Relaxed structures from a DFT study of one H2 molecule on free-standing monolayer h-BN with a triangular 16-atom hole (ten B and six N) whose 12 rim atoms are replaced by O; the relaxed defect's two sides differ

They can include metastable forms, forms that only their symmetry keeps from distorting, and reference structures, such as a clean host or a free molecule. Many lattices were held, and may come from another functional. Learned potentials proposed many of the starting structures, and made any amorphous part.

A sheet (54 B, 2 H, 46 N and 12 O atoms), relaxed in r2SCAN+rVV10:
114
Lattice="19.9864 0 0 -9.9932 17.3087 0 0 0 14" pbc="T T F"
O 5.027 1.33 4.802
O 14.962 1.331 4.795
N 7.477 1.433 4.835
N 9.994 1.447 4.846
N 12.511 1.433 4.834
B 6.187 2.099 4.81
B 13.801 2.099 4.808
B 8.732 2.16 4.828
B 11.256 2.161 4.828
N 6.161 3.561 4.799
N 8.724 3.604 4.804
N 11.265 3.604 4.805
N 13.828 3.561 4.8
O -1.223 3.693 4.806
O 1.225 3.692 4.805
O 3.662 3.694 4.797
O 16.326 3.694 4.798
B 4.908 4.315 4.808
B 7.445 4.302 4.802
B 9.994 4.325 4.801
B 12.544 4.302 4.803
B 15.08 4.315 4.808
B -2.449 4.354 4.823
B 0.001 4.351 4.831
B 2.451 4.354 4.823
N 4.976 5.765 4.832
N 7.479 5.759 4.804
N 9.994 5.774 4.796
N 12.509 5.759 4.807
N 15.012 5.765 4.833
B 6.234 6.488 4.826
B 8.74 6.499 4.802
B 11.249 6.499 4.803
B 13.755 6.488 4.829
N 6.247 7.938 4.845
N 13.742 7.938 4.849
N 8.75 7.96 4.807
N 11.239 7.96 4.81
B 7.496 8.674 4.828
B 9.994 8.718 4.807
B 12.493 8.674 4.833
N 7.493 10.124 4.833
N 12.495 10.124 4.842
N 9.994 10.2 4.806
B 8.715 10.908 4.811
B 11.274 10.908 4.818
O 8.63 12.298 4.799
O 11.359 12.298 4.811
B -7.45 13.017 4.837
B 7.453 13.017 4.824
O -7.411 14.409 4.818
O 7.413 14.409 4.804
B -6.228 15.14 4.843
B 6.23 15.14 4.832
O -6.186 16.529 4.814
O 6.188 16.53 4.803
B -5.001 17.26 4.831
B 5.003 17.26 4.823
B 9.994 0.004 4.891
N -2.478 5.795 4.87
N 0.001 5.794 4.886
N 2.48 5.795 4.869
B -3.735 6.502 4.87
B -1.24 6.518 4.903
B 1.243 6.518 4.903
B 3.737 6.502 4.869
N -3.744 7.942 4.906
N 3.746 7.942 4.905
N -1.245 7.953 4.947
N 1.248 7.953 4.947
B -4.995 8.66 4.89
B -2.496 8.665 4.945
B 2.499 8.665 4.944
B 4.997 8.659 4.886
N -4.991 10.101 4.912
N 4.993 10.101 4.906
B -6.234 10.829 4.881
B 3.743 10.82 4.946
B 6.236 10.829 4.871
N -6.217 12.271 4.885
N 6.22 12.271 4.872
B -4.972 12.981 4.917
B 4.974 12.981 4.908
N -4.978 14.419 4.901
N 4.981 14.419 4.892
B -3.73 15.132 4.915
B 3.733 15.132 4.91
N -3.738 16.565 4.879
N -1.246 16.588 4.912
N 1.248 16.588 4.912
N 3.741 16.565 4.874
B -2.498 17.3 4.876
B 2.5 17.3 4.874
B 0.001 8.671 4.967
N -2.494 10.103 4.973
N 0.001 10.107 4.996
N 2.497 10.103 4.972
B -3.741 10.82 4.951
B -1.246 10.823 4.994
B 1.249 10.823 4.993
N -3.732 12.26 4.958
N -1.243 12.262 5
N 1.245 12.262 4.998
N 3.734 12.26 4.952
B -2.486 12.98 4.975
B 0.001 12.985 4.995
B 2.489 12.98 4.972
N -2.485 14.419 4.957
N 0.001 14.426 4.976
N 2.488 14.419 4.955
B -1.243 15.146 4.952
B 1.246 15.146 4.951
H 9.915 17.029 8.813
H 9.914 16.398 9.205

A sheet (54 B, 2 H, 46 N and 12 O atoms), relaxed in r2SCAN+rVV10:
114
Lattice="19.9864 0 0 -9.9932 17.3087 0 0 0 14" pbc="T T F"
O 4.978 1.299 5.767
O 14.912 1.299 5.781
N 7.428 1.402 5.811
N 9.945 1.415 5.828
N 12.462 1.402 5.816
B 6.138 2.068 5.784
B 8.683 2.129 5.808
B 11.207 2.129 5.81
B 13.752 2.068 5.792
N 6.112 3.53 5.781
N 13.778 3.53 5.785
N 8.674 3.573 5.788
N 11.216 3.573 5.789
O -1.272 3.661 5.79
O 1.176 3.661 5.787
O 3.613 3.663 5.781
O 16.277 3.663 5.784
B -0.048 4.32 5.818
B 2.401 4.323 5.807
B 4.859 4.284 5.791
B 7.396 4.271 5.785
B 9.945 4.294 5.785
B 12.495 4.271 5.787
B 15.031 4.284 5.794
B 17.489 4.323 5.81
N 4.927 5.734 5.816
N 7.43 5.728 5.788
N 9.945 5.743 5.781
N 12.46 5.728 5.79
N 14.963 5.734 5.82
B 6.185 6.457 5.811
B 8.69 6.467 5.785
B 11.2 6.467 5.786
B 13.706 6.457 5.813
N 6.197 7.906 5.83
N 8.701 7.928 5.789
N 11.19 7.928 5.789
N 13.693 7.907 5.83
B 7.447 8.642 5.811
B 12.444 8.642 5.81
B 9.945 8.687 5.786
N 7.444 10.093 5.816
N 12.446 10.093 5.814
N 9.945 10.169 5.782
B 8.666 10.877 5.79
B 11.224 10.877 5.787
N -6.267 12.24 5.849
O 8.58 12.266 5.779
O 11.31 12.266 5.772
B 7.403 12.985 5.805
B 12.487 12.985 5.797
O -7.459 14.377 5.775
O 7.363 14.378 5.787
B -6.277 15.108 5.802
B 6.18 15.108 5.815
O -6.235 16.498 5.77
N -3.788 16.534 5.848
O 6.139 16.498 5.788
B -5.05 17.228 5.794
B 4.953 17.229 5.807
B -2.547 17.269 5.85
N -2.527 5.763 5.86
N -0.048 5.763 5.877
N 2.431 5.763 5.856
B -1.29 6.487 5.896
B 1.193 6.487 5.894
B 3.688 6.47 5.856
B 16.202 6.47 5.859
N -3.793 7.91 5.895
N -1.295 7.922 5.941
N 1.198 7.922 5.941
N 3.697 7.91 5.894
B -2.546 8.633 5.936
B 2.45 8.633 5.935
B 4.948 8.628 5.873
B 14.943 8.628 5.874
N -5.04 10.07 5.892
N 4.944 10.07 5.893
B -3.79 10.789 5.933
B 3.694 10.789 5.933
B 6.187 10.798 5.855
B 13.704 10.798 5.852
N -3.781 12.228 5.936
N 3.685 12.228 5.937
N 6.17 12.24 5.854
B -5.021 12.95 5.886
B 4.925 12.95 5.891
N -5.027 14.387 5.865
N -2.535 14.387 5.935
N 2.438 14.387 5.937
N 4.931 14.387 5.873
B -3.78 15.1 5.885
B -1.293 15.115 5.931
B 1.196 15.115 5.931
B 3.683 15.1 5.891
N 3.691 16.534 5.855
N -1.295 16.557 5.889
N 1.199 16.557 5.89
B -0.048 17.281 5.87
B 2.45 17.269 5.854
B -0.048 8.64 5.962
N -2.544 10.072 5.962
N -0.048 10.076 5.99
N 2.448 10.071 5.961
B -1.296 10.792 5.985
B 1.2 10.792 5.984
N -1.292 12.231 5.988
N 1.196 12.231 5.987
B -2.536 12.949 5.957
B 2.439 12.949 5.958
B -0.048 12.953 5.983
N -0.048 14.394 5.958
H 2.986 1.706 7.671
H 2.61 1.397 8.233

A sheet (54 B, 2 H, 46 N and 12 O atoms), relaxed in r2SCAN+rVV10:
114
Lattice="19.9864 0 0 -9.9932 17.3087 0 0 0 14" pbc="T T F"
O 5.025 1.328 6.823
O 14.96 1.328 6.848
B 6.185 2.096 6.834
N 6.159 3.558 6.828
N 8.722 3.601 6.834
N 11.263 3.601 6.839
N 13.825 3.558 6.841
O -1.226 3.689 6.845
O 1.223 3.689 6.84
O 3.66 3.691 6.829
O 16.324 3.691 6.84
B 4.906 4.312 6.835
B 7.442 4.299 6.83
B 9.992 4.322 6.833
B 12.542 4.299 6.839
B 15.078 4.312 6.848
N 7.477 5.756 6.831
N 9.992 5.771 6.828
N 12.507 5.756 6.84
B 6.232 6.485 6.848
B 8.737 6.495 6.83
B 11.247 6.495 6.834
N 8.748 7.956 6.833
N 11.236 7.956 6.836
B 9.992 8.715 6.833
N 9.992 10.197 6.832
B 8.713 10.905 6.842
B 11.271 10.905 6.837
O 8.628 12.295 6.841
O 11.356 12.295 6.824
B -7.453 13.014 6.846
O -7.413 14.406 6.828
O -6.189 16.527 6.828
B -5.003 17.257 6.845
B 9.992 0.001 6.902
N 7.475 1.43 6.855
N 9.992 1.444 6.869
N 12.509 1.43 6.866
B 13.799 2.096 6.85
B 8.73 2.158 6.852
B 11.254 2.158 6.857
B -0.001 4.347 6.864
B -2.451 4.351 6.861
B 2.448 4.351 6.851
N -2.48 5.791 6.9
N -0.001 5.791 6.91
N 2.478 5.792 6.887
N 4.974 5.762 6.852
N 15.01 5.762 6.867
B -3.737 6.498 6.898
B -1.243 6.515 6.925
B 1.24 6.515 6.918
B 3.735 6.499 6.884
B 13.752 6.485 6.86
N -3.746 7.939 6.925
N 3.744 7.939 6.912
N 6.244 7.935 6.863
N 13.74 7.935 6.874
B -4.997 8.656 6.908
B 2.496 8.662 6.946
B 4.994 8.657 6.897
B 7.494 8.671 6.851
B 12.49 8.671 6.856
N -4.993 10.098 6.921
N 4.991 10.098 6.915
N 7.491 10.121 6.858
N 12.493 10.121 6.858
B -6.236 10.826 6.89
B 3.741 10.817 6.948
B 6.233 10.826 6.89
N -6.22 12.268 6.889
N 6.218 12.268 6.896
B -4.974 12.978 6.918
B 4.972 12.978 6.923
B 7.451 13.014 6.863
N -4.981 14.416 6.902
N 4.978 14.416 6.914
O 7.411 14.406 6.855
B -6.23 15.137 6.852
B -3.733 15.129 6.916
B -1.246 15.143 6.948
B 3.731 15.129 6.926
B 6.229 15.137 6.875
O 6.187 16.527 6.858
N -3.741 16.562 6.886
N -1.248 16.585 6.915
N 1.246 16.585 6.919
N 3.739 16.562 6.901
B -2.5 17.297 6.885
B 2.498 17.297 6.896
B 5.001 17.258 6.868
N -1.248 7.95 6.959
N 1.245 7.95 6.952
B -2.499 8.662 6.955
B -0.001 8.668 6.971
N -2.497 10.1 6.975
N -0.001 10.104 6.992
N 2.494 10.1 6.967
B -3.743 10.817 6.953
B -1.249 10.82 6.99
B 1.246 10.82 6.986
N -3.734 12.257 6.955
N -1.245 12.259 6.992
N 1.243 12.259 6.99
N 3.731 12.257 6.954
B -2.489 12.977 6.97
B -0.001 12.981 6.987
B 2.486 12.977 6.969
N -2.488 14.416 6.953
N -0.001 14.422 6.969
N 2.485 14.415 6.955
B 1.243 15.143 6.95
H -9.454 17.267 7.138
H 9.79 17.28 7.177
